Computed values

Crystal; Space group; System; Functional; Result
BiIrP; P2_1/c; (001) facet, thickness t = 5.9 Å; r2SCAN; surface energy 1.10 J/m2
CGa2V3; P4_132; -; r2SCAN+rVV10+SOC; formation energy -0.50 eV/atom